GaN (P6_3mc), P substituting for N at an undissociated basal screw dislocation, Burgers vector 1/3⟨11-20⟩, line along ⟨11-20⟩, core structure: shuffle set, in the middle of a six-membered ring, one defect per 12.7 Å of line; DFT-r2SCAN (remark: this method missed its lab check in Si); Eb to the dislocation (q = 0, Eb > 0 attractive) 1.05 eV; Eb to the dislocation (q = +1, Eb > 0 attractive) 1.55 eV
amorphous In-Ga oxide (In:Ga = 2:1), O atom (bonded to 2 In and 1 Ga; 2.48 Å from the defect) at interstitial H (charge +1; as a hydroxyl; nearest metals Ga at 2.4 Å, In at 2.6 Å, Ga at 2.9 Å, In at 2.9 Å and In at 3.1 Å); DFT-r2SCAN (remark: such values missed their lab check; a learned potential made the glass); ¹⁷O NMR quadrupolar coupling parameter C_Q 5.40 MHz; quadrupolar asymmetry 0.18
Ti2N (P4_2/mnm), point defect Pd_N, element-rich limits at μi = μi(pure element) or where a vacancy formation energy reaches zero, other compounds neglected; PBEsol on r2SCAN geometries (remark: not checked against measurements); heat of solution of bulk palladium at the Ti-rich limit 2.98 eV; heat of solution of bulk palladium at the N-rich limit 7.40 eV
clean Ta(110), ordered monolayer of the carboxylic acid C7H6O2 (R-COOH → RCOO* + ½ H2, R = phenyl), surface density 3.72 molecules per nm², 2 in each cell; r2SCAN+rVV10 on rev-vdW-DF2 geometries (remark: not checked against measurements); surface work function prior to functionalisation 5.01 eV
4H-SiC, S_C-V_Si associate, 4H, charge 0, S = 1, hh configuration (C and Si both on hexagonal sites), approximately Cs symmetry; DD-PBE0 on HSE06 geometries; total spin-up minus spin-down population of the C atoms 1.88 electrons; total spin-up minus spin-down population of the S atoms 0.02 electrons; total spin-up minus spin-down population of the Si atoms 0.10 electrons
a CuInP2S6-type monolayer of AgScP2Se6, relaxed from a polar start, dipole pointing up; HSE06 on r2SCAN+rVV10 geometries (remark: not checked against measurements; it has no polar well); computed energy gap 2.57 eV
OH-terminated α-cristobalite SiO2(101) with 4.9 single Si-OH groups per nm², band of the bend of OH bonded to Si (3 modes per cell) at the reacting site after the step O-H* + Mo(NMe2)4 → O-Mo(NMe2)3* + HNMe2, 1.6 nm² supercell; rev-vdW-DF2 (remark: such values missed their lab check in r2SCAN+rVV10; the product may have lower forms); ω_harm (intensity-weighted mean) 1005 cm⁻¹
hydroxylated monoclinic HfO2(001) slab carrying 7.6 bridging OH groups per square nanometer, band of the antisymmetric Hf-O stretch of O bonded to two Hf and Mo (mixed with the Hf-O stretch of O bonded to two Hf and Mo; antisymmetric Mo-O stretch of O bonded to two Hf and Mo; the lower in wavenumber of 2 such; one mode per cell) at the reacting site after the step O-H* + O-MoO2Cl* → (O)2MoO2* + HCl (earlier: MoO2Cl2 binds at O-H and loses Cl as HCl), 1.1 nm² supercell; DFT-PBEsol (remark: the product may have lower forms); average length of the stretching bonds 2.068 Å
zinc blende ZnSe (F-43m), Cl_Se-H_i associate, charge 0, atom: Cl with 4 Zn at 2.37 to 2.94 Å, part of the defect; PBEsol ΔSCF on r2SCAN geometries (remark: such values missed their lab check, which had only other elements); Cl 2p core-level binding energy shift relative to substitutional Cl on the Se site in charge state +1 -0.91 eV
amorphous gallium zinc oxide with an atomic Ga:Zn ratio of 1:1, O atom (bonded to 3 Ga at 1.86 to 1.90 Å), defect-free, melt-quenched sample 6; LAK on r2SCAN geometries (remark: such values missed their lab check; a learned potential made the glass); ¹⁷O NMR quadrupolar coupling parameter C_Q 5.43 MHz
As_Ru in Ru(10-11) (site depth 2.3 Å); BEEF-vdW on rescaled rev-vdW-DF2 geometries (remark: the same calculation in rev-vdW-DF2 missed its lab check on pure metals); energy change on replacing one ruthenium atom with arsenic drawn from gaseous AsH3 less 3/2 H2, the removed atom going to solid ruthenium 0.24 eV; impurity segregation energy, E(this site) − E(same site type 4.4 Å deep) 0.22 eV
As vacancy near the Al2O3/cation-terminated In0.5Ga0.5As(001) interface, 2.0 Å into the In0.5Ga0.5As from interface 1, the upper cation-terminated (001) face of In0.5Ga0.5As against Al2O3, at a site bonded to 2 Ga + 2 In, Fermi level at the VBM of In0.5Ga0.5As, against grey As; DFT-r2SCAN (remark: one site in one model; includes a wider rearrangement of the stack; not checked against measurements); ΔHf (q = +1) 1.26 eV; ΔHf (q = 0) 1.69 eV; ΔHf (q = -1) 2.04 eV; ΔHf (q = -2) 3.57 eV